{"formula": "SiSe2", "sg": "I-42d", "case": "on the lattice of GeSe2", "xc": "DFT-PBE", "hole effective mass (harmonic mean over directions) [m0]": 1.229, "VRH shear modulus G [GPa]": 12.54, "Hill-averaged Young's modulus [GPa]": 28.71, "elastic stiffness coefficient c11 [GPa]": 28.84, "elastic stiffness coefficient c12 [GPa]": -3.76}
{"formula": "Sr3Ti2SnO9", "sg": "P4/mmm", "case": "-1.2% uniaxial strain along [100]", "xc": "DFT-PBEsol", "remark": "doubtful", "hole effective mass (harmonic mean over directions) [m0]": 1.151}
{"formula": "GeSnI4", "case": "sheet, -1.5% biaxial strain in its plane", "xc": "PBE+D3(BJ)", "remark": "doubtful", "hole effective mass (harmonic mean over directions) [m0]": 1.280}
{"formula": "MgZn2O3", "sg": "Cm", "case": "+2.4% biaxial strain in the (100) plane", "xc": "DFT-PBEsol", "hole effective mass (harmonic mean over directions) [m0]": 0.671, "strain energy Es [meV/atom]": 7.415, "average in-plane stress (tensile positive) [GPa]": 4.316}
{"formula": "HfZrTiS6", "case": "ultrathin sheet", "xc": "DFT (LDA)", "hole effective mass (harmonic mean over directions) [m0]": 0.192}
{"formula": "Ge3Si7", "sg": "Imm2", "case": "+1.5% biaxial strain in the (001) plane", "xc": "rVV10", "hole effective mass (harmonic mean over directions) [m0]": 0.166}
{"formula": "LaY2GaO6", "sg": "P3m1", "xc": "DFT-PBE", "remark": "doubtful", "hole effective mass (harmonic mean over directions) [m0]": 7.801}
{"formula": "LiCuCl2", "sg": "R-3m", "case": "at 9 GPa", "xc": "DFT (LDA)", "hole effective mass (harmonic mean over directions) [m0]": 1.254}
{"formula": "InGaAlN3", "sg": "P3m1", "xc": "SCAN", "hole effective mass (harmonic mean over directions) [m0]": 0.697}
{"formula": "Be2ZnCdO4", "sg": "Pm", "case": "-0.5% uniaxial strain along [100]", "xc": "DFT-PBE", "remark": "doubtful", "hole effective mass (harmonic mean over directions) [m0]": 0.993}
{"formula": "Mg2Zn3O5", "sg": "Imm2", "case": "+1% biaxial strain in the (010) plane, other dimensions held", "xc": "DFT-PBEsol", "hole effective mass (harmonic mean over directions) [m0]": 1.177, "strain energy Es [meV/atom]": 2.013, "average in-plane stress (tensile positive) [GPa]": 2.984}
{"formula": "GeHf3O8", "sg": "Pmmm", "xc": "DFT-PBE", "hole effective mass (harmonic mean over directions) [m0]": 2.126}
{"formula": "2H-MoTe2", "sg": "P6_3/mmc", "case": "+1.5% biaxial strain in the (0001) plane, other dimensions held", "xc": "rev-vdW-DF2", "hole effective mass (harmonic mean over directions) [m0]": 1.345, "strain energy Es [meV/atom]": 5.246, "average in-plane stress (tensile positive) [GPa]": 2.228}
{"formula": "TiWO5", "sg": "I4mm", "xc": "DFT-r2SCAN", "remark": "doubtful", "hole effective mass (harmonic mean over directions) [m0]": 1.453}
{"formula": "Ga2TeSe", "sg": "R3m", "xc": "rVV10", "remark": "doubtful: the gap is so narrow that the bands may be inverted", "hole effective mass (harmonic mean over directions) [m0]": 0.194}
{"formula": "SD-Li2PNO2", "case": "+3% biaxial strain in the (010) plane, other dimensions held", "xc": "DFT-PBEsol", "remark": "doubtful", "hole effective mass (harmonic mean over directions) [m0]": 5.497}
{"formula": "Cu2InScO4", "sg": "P-3m1", "case": "+1.5% biaxial strain in the (11-20) plane, other dimensions held", "xc": "DFT-PBE", "remark": "doubtful", "hole effective mass (harmonic mean over directions) [m0]": 1.310}
{"formula": "MgSnGe2O7", "sg": "C2", "xc": "DFT-PBEsol", "remark": "doubtful", "hole effective mass (harmonic mean over directions) [m0]": 2.745}
{"formula": "LiLaV2O7", "sg": "I-4m2", "xc": "DFT-r2SCAN", "hole effective mass (harmonic mean over directions) [m0]": 1.342}
{"formula": "HfPtS4", "sg": "P2/m", "xc": "PBE+D3(BJ)", "hole effective mass (harmonic mean over directions) [m0]": 0.578}
{"formula": "MgZnO2", "sg": "P-4m2", "case": "-1.2% biaxial strain in the (001) plane", "xc": "DFT-PBE", "remark": "doubtful", "hole effective mass (harmonic mean over directions) [m0]": 0.755}
{"formula": "CsScSeTe", "sg": "Pmm2", "xc": "DFT-PBEsol", "remark": "doubtful", "hole effective mass (harmonic mean over directions) [m0]": 0.772}
{"formula": "ScTaO4", "sg": "Pc", "case": "at 6 GPa", "xc": "DFT-PBEsol", "remark": "doubtful", "hole effective mass (harmonic mean over directions) [m0]": 2.386}
{"formula": "AgSeVO5", "sg": "Pbcm", "case": "+0.75% biaxial strain in the (100) plane", "xc": "DFT-PBEsol", "hole effective mass (harmonic mean over directions) [m0]": 3.557, "strain energy Es [meV/atom]": 0.629, "average in-plane stress (tensile positive) [GPa]": 1.055}
{"formula": "GaAl2As3", "sg": "I-4m2", "xc": "DFT-PBEsol", "hole effective mass (harmonic mean over directions) [m0]": 0.180, "VRH shear modulus G [GPa]": 40.59, "Hill-averaged Young's modulus [GPa]": 102.4, "Hill-averaged Poisson ratio": 0.261, "empirically estimated Vickers hardness [GPa]": 6.129}
{"formula": "TiSi7C8", "sg": "P3m1", "case": "-4.5% biaxial strain in the (0001) plane", "xc": "DFT (LDA)", "remark": "doubtful: the gap is so narrow that the bands may be inverted", "hole effective mass (harmonic mean over directions) [m0]": 0.858}
{"formula": "AsTaO4", "sg": "Cmmm", "case": "on the lattice of SbTaO4", "xc": "DFT-PBE", "remark": "doubtful", "hole effective mass (harmonic mean over directions) [m0]": 1.966}
{"formula": "bixbyite In2O3", "sg": "Ia-3", "xc": "DFT-r2SCAN", "remark": "doubtful: two programs disagree under PBEsol", "hole effective mass (harmonic mean over directions) [m0]": 7.220}
{"formula": "GaAlP2", "sg": "Pmn21", "xc": "DFT-r2SCAN", "hole effective mass (harmonic mean over directions) [m0]": 0.294}
{"formula": "8H-SiC", "sg": "P6_3mc", "case": "-1.5% biaxial strain in the (10-10) plane", "xc": "DFT-PBEsol", "hole effective mass (harmonic mean over directions) [m0]": 0.582, "average in-plane stress (tensile positive) [GPa]": -8.597, "experimental value": "unstrained SiC (6H, P63mc): hole mass 1 m_e"}
{"formula": "Si2O3H2", "sg": "R-3", "case": "+2.4% uniaxial strain along [0001], other dimensions held", "xc": "r²SCAN+D3(BJ)", "remark": "doubtful", "hole effective mass (harmonic mean over directions) [m0]": 6.513}
{"formula": "GeSn5N8", "sg": "F-43m", "xc": "DFT-r2SCAN", "remark": "doubtful", "hole effective mass (harmonic mean over directions) [m0]": 0.763}